BaMgO2(10-12) slab in P3_121 by r²SCAN => surface energy γ 1.00 J/m2
GeNi5Si(211) slab in P4/mmm, spin polarisation off by r²SCAN => surface energy γ 2.14 J/m2
In31MoS32Te16(20-1) slab in Cm by r²SCAN+rVV10 (remark: may be polar) => surface energy γ 0.56 J/m2
BClMg2N2(11-1) slab in C2/c by r²SCAN => surface energy γ 0.70 J/m2
Be2P4SiSn(001) slab in I-4 by r²SCAN => surface energy γ 1.21 J/m2
B6Ba3Ge2O16(010) slab in P-1 by r²SCAN => surface energy γ 0.74 J/m2
half-Heusler MgPtSb(110) slab by r²SCAN => surface energy γ 0.99 J/m2
Li4Pd3Ga in Im-3m, (211) surface by r²SCAN => surface energy γ 0.84 J/m2